crystal, case, method, result
P-3m1 Pt2Al3(01-12) with one adsorbed C atom per cell, simulation cell covering 151 Å² of surface, r2SCAN, mean Al-C nearest-neighbour distance for bonds between added atoms and the substrate 1.92 Å; mean Pt-C nearest-neighbour distance for bonds between added atoms and the substrate 2.11 Å
"C adatom on fcc Al(111), one per surface cell", simulation cell covering 111 Å² of surface, r2SCAN, mean Al-C nearest-neighbour distance for bonds between added atoms and the substrate 1.96 Å